Computed values

hafnium oxide [Pca2_1], H_i–Ti_Hf center, charge -2, spin 1/2, about C1 symmetry, nucleus: Ti with 7 O at 2.08 to 2.47 Å, part of the defect and with the most spin | DD-PBE0 on HSE06 geometries (remark: transition-metal guests' couplings missed their lab check; much of the isotropic part may be the PAW potential's error; the electron may be partly the host's own; the orbital term is left out, and may be large) | A_iso(⁴⁷Ti) 44.8 MHz
tetragonal strontium titanate, Ni_Ti, charge -2, spin 1, about C4h symmetry, nucleus: Ti with 6 O at 1.82 to 2.05 Å, 3.85 Å from the atom with the most spin, mean of 6 alike | r2SCAN on HSE06 geometries (remark: hardly checked against measurements for such a metal; some of the distortion may be the host's own; in a test radical the isotropic part was over 25% off the all-electron value) | A_iso(⁴⁷Ti) -2.92 MHz | ⁴⁷Ti anisotropic hyperfine coupling b (A∥ = a + 2b) -0.38 MHz